First-principles data

BaIn2O4 (space group Pnma), 300 K / r²SCAN / cubic forces at classical thermal displacements percent of harmonic: 17 / four phonon percent of heat carrying phonons scattering: 4 / tunnelling percent of conductivity: 7
La3Y13O24 (space group C2) / r²SCAN / powder d: 0.49 pm/V / largest d with pump and harmonic polarised alike: 0.79 pm/V / Miller ratio: 0.022 pm/V